PET-OMat-S (machine-learned potential) predicts that Al2Ga3InN6 (Cm) (+1.5% biaxial strain in the (001) plane) has a mean atomic volume of 12 Å^3/atom.
rev-vdW-DF2 gives PbSrF4 (P4/nmm) a mean atomic volume of 16 Å^3/atom.
rev-vdW-DF2 predicts that Hg2SnSe2Te (P3m1) has a mean atomic volume of 26 Å^3/atom.
PET-MAD-S 1.6 (machine-learned potential) predicts that Na2Cs2PBr (P4mm) has a mean atomic volume of 35 Å^3/atom.
PET-OMat-S (machine-learned potential) predicts that Ga2In6Te7S (Amm2) (-2% uniaxial strain along [100]) has a mean atomic volume of 31 Å^3/atom.
GGA-PBEsol gives CuScOTe (Pmm2) (+2% biaxial strain in the (001) plane) a mean atomic volume of 18 Å^3/atom.
GGA-PBEsol predicts that Ba2FeSnO6 (Cmmm) has a mean atomic volume of 13 Å^3/atom.
SevenNet-0 (machine-learned potential) gives Ti3TaC4 (Pm-3m) a mean atomic volume of 10 Å^3/atom.
MACE-MPA-0 (machine-learned potential) gives TiSi2O6 (C2) a mean atomic volume of 15 Å^3/atom.
DFT-LDA predicts that CuAu-I AlGaAs2 has a mean atomic volume of 22 Å^3/atom.
GGA-PBEsol gives NbTaP2 (Imm2) (-0.5% biaxial strain in the (010) plane) a mean atomic volume of 16 Å^3/atom.
GGA-PBE predicts that MgSeO4 (Cmcm) (-1.5% biaxial strain in the (001) plane) has a mean atomic volume of 13 Å^3/atom.